Compound, Case, Theory, Remark, Bromine 3d5/2 electron binding energy below the Fermi level after calibration against a single experimental peak [eV]
clean Cu(111), "Br atom (bonded to Al, and to 2 Cu of the surface) of intact adsorbed AlBr3, at a coverage of 1.14/nm²", PBEsol ΔSCF on r²SCAN+rVV10 geometries, "its lab check passed, but had no case like this", 69.01